{"compound": "Al2 Co1 Ru1", "space_group": "P4/mmm", "method": "DFT (PBEsol)", "density of states within about 0.2 eV of the Fermi level [states/eV per atom]": 0.582, "shear modulus (Hill average) [GPa]": 117.7, "Young's modulus (Hill average) [GPa]": 295.9, "elastic constant C11 [GPa]": 321.3, "elastic constant C12 [GPa]": 136.3, "elastic constant C13 [GPa]": 143.4}
{"compound": "F6 Rb2 Sn1", "space_group": "P-3", "system": "+5.4% shear strain between [0001] and [1-100]", "method": "DFT (PBE)", "mean distance to the nearest neighbour [Å]": 2.217, "shortest distance from Rb to its first shell of neighbours [Å]": 2.945, "longest distance from Rb to its first shell of neighbours [Å]": 3.289}